Task: estimate the r2SCAN+rVV10 with HSE06 band edges result for the tetragonal FePt (001)/tetragonal ThCl<sub>4</sub> (001) interface (remark: this method failed a lab check: a barrier's change between two metals on one substrate).
Answer: electron barrier 0.90 eV and hole barrier 4.18 eV

Task: estimate the r2SCAN+rVV10 with HSE06 band edges result for Co(0001) on MgO(110) (rock salt structure).
Answer: electron barrier 2.95 eV

Task: estimate the r2SCAN with HSE06 band edges result for ScPd3 on Si(110) (remark: this method failed its lab check).
Answer: electron barrier 0.59 eV and hole barrier 0.53 eV

Q: What does r2SCAN with HSE06 band edges give for ScAu on 4H-SiC(000-1) (remark: this method failed its lab check)?
A: The electron barrier is 1.63 eV and the hole barrier is 1.51 eV.

Task: estimate the r2SCAN with HSE06 band edges result for the MgAg/3C-SiC (001) contact (remark: this method failed its lab check).
Answer: electron barrier 0.60 eV and hole barrier 1.62 eV

Q: What does r2SCAN+rVV10 with HSE06 band edges give for the orthorhombic PdSi (011)/tetragonal Ag<sub>2</sub>ZnSnS<sub>4</sub> (103) interface (remark: this method failed a lab check: a barrier's change between two metals on one substrate)?
A: The electron barrier is 0.21 eV and the hole barrier is 1.12 eV.

Q: What does r2SCAN+rVV10 with HSE06 band edges give for the cubic Fe (111)/hexagonal MoTe<sub>2</sub> (0001) interface (remark: this method failed a lab check: a barrier's change between two metals on one substrate)?
A: The electron barrier is 0.35 eV and the hole barrier is 0.86 eV.

Q: What does r2SCAN with HSE06 band edges give for the ZrRu<sub>2</sub>/Si (111) contact (remark: this method failed its lab check)?
A: The electron barrier is 0.33 eV and the hole barrier is 0.79 eV.

Task: estimate the r2SCAN with HSE06 band edges result for the ZrW<sub>2</sub>/InGaP<sub>2</sub> (110) contact (remark: this method failed its lab check).
Answer: electron barrier 0.68 eV and hole barrier 1.06 eV

Task: estimate the r2SCAN+rVV10 with HSE06 band edges result for a Cu (110) contact to monolayer WSe<sub>2</sub> (remark: this method failed a lab check: a barrier's change between two contacts, against spectra).
Answer: electron barrier 0.644 eV and hole barrier 1.105 eV

Task: estimate the r2SCAN with hybrid band edges result for an a-SmTaO<sub>4</sub>/GaN stack (remark: a learned potential made the glass; this method failed a lab check: barrier for electrons; 4f levels left out).
Answer: electron barrier 1.673 eV

Q: What does r2SCAN+rVV10 with HSE06 band edges give for the cubic TbHg (110)/orthorhombic GdGaO<sub>3</sub> (100) interface (remark: this method failed a lab check: a barrier's change between two metals on one substrate; 4f levels left out)?
A: The electron barrier is 1.22 eV and the hole barrier is 4.61 eV.